First-principles data

Compound & Symmetry & System & Theory & Remark & Result \\
\hline
CH3Br adsorbed on Mo(110) & - & - & r²SCAN+rVV10//rev-vdW-DF2 & the same calculation in rev-vdW-DF2 missed its lab check on binding energies & adsorption free energy in the harmonic approximation at 200 °C and 10 Pa 0.08 eV; adsorption free energy in the harmonic approximation at 300 °C and 10 Pa 0.30 eV; adsorption free energy in the harmonic approximation at 400 °C and 10 Pa 0.52 eV \\
gaseous YCl2(OEt) & - & name: dichloro(ethoxo)yttrium & ωB97M-V//ωB97X-D3(BJ) & not checked against measurements & first vertical ionization energy 10.38 eV; IE_ad 9.52 eV; E(neutral) − E(anion) with both at the neutral equilibrium geometry 0.82 eV; electron affinity E(optimized neutral) − E(optimized anion) 1.00 eV; anion vertical detachment energy 1.19 eV \\
cubic Cu2O & Pn-3m, #224 & interstitial phosphorus atom & r2SCAN & this charge state isn't settled & distance between P and its nearest neighbor O in the +1 charge state 1.65 Å; distance between P and its nearest neighbor O in the 0 charge state 1.63 Å; distance between P and its nearest neighbor Cu in the -1 charge state 2.16 Å \\
amorphous In-Ga-Zn oxide (In:Ga:Zn = 2:1:2) & - & Ga atom (bonded to 4 O; 3.10 Å from the defect) at interstitial H (charge -1; as a hydroxyl; nearest metals Zn at 2.5 Å, In at 2.6 Å, Ga at 2.6 Å, Zn at 2.6 Å and Zn at 2.7 Å) & r2SCAN & such values missed their lab check; a learned potential made the glass; it may ionize in a larger cell; metals trap two of the electrons, and in HSE06 such forms are almost never as stable as charge +1; the sign means little, as η is near 1 & ⁷¹Ga NMR quadrupolar coupling parameter C_Q -13.6 MHz; electric field gradient asymmetry parameter 0.90 \\
diamond cubic Si & Fd-3m & Cu on Si's site, charge 0, spin 1/2, about Cs symmetry, nucleus: Cu with 4 Si at 2.28 to 2.37 Å, part of the defect, 2.37 Å from the atom with the most spin & r²SCAN on HSE06 geometries & transition-metal guests' couplings missed their lab check; not the lowest state that a search found; not HSE06's ground state; may be spin-contaminated; sensitive to the k-mesh; rough, as it's sensitive to the k-mesh; the orbital term is left out, and may be large & dipolar ⁶³Cu hyperfine coupling A_dip (A∥ = A_iso + 2A_dip) -70.3 MHz \\
gaseous GaCl3(py) & - & name: trichloro(pyridine)gallium & ωB97M-V without VV10//ωB97X-D3(BJ) & not checked against measurements & isotropic static electronic polarizability 19.6 Å^3 \\
reaction Os(OH)3(g) + e⁻ → Os(OH)2⁺(g) + OH⁻(g) + e⁻ & - & - & B2GP-PLYP-D3(BJ)//ωB97X-D3(BJ) & not checked against measurements; includes a large, rough spin-orbit shift; a ground state's spin is unsure & thermochemical reaction threshold ΔE(0 K) 9.72 eV \\
amorphous InGaZnO4 (cooled at 270 K/ps) & - & O atom (bonded to 1 In and 2 Ga; 3.64 Å from the defect) at an O vacancy holding two H (charge +2; as one H on metal and a hydroxyl; the missing O was bonded to 3 Zn; nearest metals Zn at 1.8 Å, Zn at 2.2 Å, Zn at 2.5 Å, Zn at 3.2 Å and In at 3.7 Å) & r2SCAN & not checked against measurements; a learned potential made the glass; without the cell's charged background, about 0.2 eV higher per unit of positive charge; with the core hole its sign may differ & initial-state oxygen 1s core-electron binding energy minus its mean value in the film without defects -0.20 eV; O 1s BE shift (initial state only, same atom, defective minus pristine) 0.13 eV \\
aqueous conversion of [Cu(CH3S)(H2O)4]⁺ (square pyramidal, doublet, ligand bound by 1 thiol S) to [Cu(CH3S)(H2O)5]⁺ (octahedral, doublet, ligand bound by 1 thiol S) & - & balanced by liquid water; ligand, in any protonation state: methanethiolate & PBE0-D3(BJ)/SMD//B3LYP-D4 with no outer waters & not checked against measurements & ΔG° at 25 °C 7.7 kJ mol⁻¹ \\
shorted SrRuO3(001)/PbTiO3(001)/SrRuO3(001) MFM stack (tetragonal P4mm ferroelectric, SrO electrode termination) & - & 17 cation planes thick, ending in TiO2, cubic perovskite SrRuO3 strained to fit the film, abrupt single-domain model, with Al in place of all the outermost cations at its top interface, polarized toward the top interface, reached by spontaneous reversal from the opposite polarity & TASK on r²SCAN+rVV10 geometries & the same calculation in HSE06 missed its lab check; sensitive to spin; carriers spilled into the film in r2SCAN+rVV10, so barriers and fields reflect a pinned band edge, not the interface & electron SBH at the interface on the tail side of the polarization vector 2.41 eV; electron Schottky barrier height with polarization pointing toward the interface 1.31 eV; p-type SBH (polarization away from the interface) 0.11 eV; hole Schottky barrier height with polarization pointing toward the interface 1.20 eV \\
the gas-phase dissociative ionization e⁻ + SnCl4(thf) → SnCl4 + THF⁺ + 2 e⁻ & - & thf: tetrahydrofuran & ωB97M-V//ωB97X-D3(BJ) & not checked against measurements & thermochemical reaction threshold ΔE(0 K) 9.80 eV \\
amorphous TiO2 with 4.1 OH per nm² & - & reaction [C4H9S]* + Ti(NMe2)4 → NMe2* + [C4H9S]Ti(NMe2)3 (Ti(NMe2)4 = tetrakis(dimethylamido)titanium) at a full inhibitor layer of butanethiol (bound by BuSH + OH* → C4H9S* + H2O; 2.7 per nm²), 1.46 nm² cell & HSE06-D3(BJ)//r²SCAN+rVV10 & not checked against measurements; in the adsorbed product the ligand only bridges to the surface; one patch of a glass that a learned potential made & reaction energy to the adsorbed products, relative to the separated reactants -1.53 eV \\
gas-phase abstraction Cu(iPr-amd) + CH3 → Cu(CH3CH(CH3)NC(CH3)NC(CH3)CH3) + CH4 & - & iPr-amd: N,N'-diisopropylacetamidinate & ωB97M-V//ωB97X-D3(BJ) & this method missed its lab check on activation energies & activation enthalpy ΔH‡ at 298 K for the doublet pathway from isolated reactants -29.7 kJ mol⁻¹ \\
Al2Y & Fd-3m & randomly placed Y atoms on Al sites, 5.9 per 100 lattice sites, or 9% of the Al sites, atoms at rest, averaged over directions & LDA + Kubo-Greenwood on PBEsol geometries & not checked against measurements & residual electrical resistivity 159 uOhm cm; specific residual resistivity of the defects ρ0/c 27 μΩ cm per % of sites \\
gas-phase ligand exchange between Hf(N(CH3)2)4 and SiH4 yielding Hf(N(CH3)2)3(SiH3) and HN(CH3)2 & - & - & ωB97X-D3(BJ) & - & R_Hf–N (reacting bond in reactant 1) 2.05 Å; MBO of the reacting Hf–N bond in reactant 1 1.04; Hf partial charge in the first reactant (Hirshfeld scheme) 0.70 e; internuclear distance of the reacting H–Si bond in the second reactant 1.48 Å; H–Si Mayer bond order in the second reactant (reacting bond) 0.96 \\
bare (001) face of TiSi2 in the C54 structure (Strukturbericht notation) & - & reaction SiMe3(NMe2) → C5H14NSi* + H* (by C-H scission; SiMe3(NMe2) = (dimethylamino)trimethylsilane), 1.57 nm² cell, gas at 10 Pa & transition-state theory on r²SCAN+rVV10 & this method missed its lab check on sticking probabilities; other bonds change too; the slab has a lower form & log10 of the reverse rate constant in s⁻¹ at 250 °C 11.4 \\
Al(110) surface carrying 8.9 adsorbed sulfur atoms per nm², with no termination before adsorption & - & reaction H2S(g) → S(surface) + H2(g), 0.90 nm² cell & r²SCAN+rVV10 & this method missed its lab check; a rebuilt layer, which a real surface needn't reach & mean ΔE_rxn from zero up to this coverage -1.88 eV \\
an extra Mo atom in amorphous silicon oxycarbide with 9% C and no H & - & charge +1, mean over cells' lowest sites & r2SCAN & the glass is a bond-switching model & atoms-in-molecules (AIM) charge on Mo 1.38 e; N↑ − N↓ 3 Bohr magnetons \\
reaction WCl5(C2H4)(g) + e⁻ → WCl4(C2H4)⁻(g) + Cl(g) & - & - & ωB97M-V//ωB97X-D3(BJ) & not checked against measurements & thermochemical reaction threshold ΔE(0 K) -0.80 eV \\
amorphous In-Zn mixed oxide with a molar In-to-Zn ratio of 1:3 & - & O atom (bonded to 2 In and 2 Zn at 1.99 to 2.26 Å), defect-free, quenched sample 3 & HSE06 on r²SCAN geometries & such values missed their lab check; a learned potential made the glass & ¹⁷O C_Q 3.31 MHz \\
single W adatom on free-standing pristine graphene & - & where it lands, in a periodic sheet of 72 atoms & r²SCAN+rVV10 & - & electron work function at the surface on the atom's side 4.15 eV \\
β-Si3N4(0001) with 6.0 NH2 and 6.0 NH per nm² & - & N atom (in Cl3H3MoN2; bonded to 2 H and N; accepting an H bond from N, donating an H bond to Cl) of the adsorbed product of the step N-MoCl4* + N2H4 → N-MoCl3(NHNH2)* + HCl (earlier: MoCl5 binds at N-H and loses Cl as HCl), coverage 0.67 per nm² & r²SCAN ΔSCF on r²SCAN+rVV10 geometries & not checked against measurements; the product may have lower forms & ΔEB(N 1s) relative to N coordinated by 2 H and one N in N2H4 gas -2.66 eV; initial-state N 1s binding energy shift with respect to N bound to 2 H and another N in gaseous N2H4 -0.58 eV; N 1s final-state shift vs. N with 2 H and one N as nearest neighbors in N2H4 vapor -2.08 eV \\
L12 Cu3Au & - & r2SCAN structure & PBEsol + Boltzmann transport with a constant mean free path & not checked against measurements & transverse ordinary magnetoresistance Δρ/ρ0 (three-axis mean, B × mean free path = 100 T·nm) 2.4 %; transverse ordinary magnetoresistance Δρ/ρ0 (three-axis mean, B × mean free path = 1000 T·nm) 44 %; three-axis-averaged longitudinal orbital magnetoresistance at Bλ = 100 T·nm 0.47 %; three-axis-averaged longitudinal orbital magnetoresistance at Bλ = 1000 T·nm 8.8 % \\
isolated Rh adatom on Rh(111) with 0.25 ML I & - & - & PBEsol & the added element's arrangement is assumed & shortest distance to an Rh atom at the most stable adsorption site 2.57 Å; height above the topmost atom of the clean surface at the most stable adsorption site -0.04 Å; QTAIM (Bader) charge at the minimum-energy site -0.06 e; abs(ms) of the adatom from Hirshfeld partitioning, lowest-energy adsorption site 0.00 Bohr magnetons \\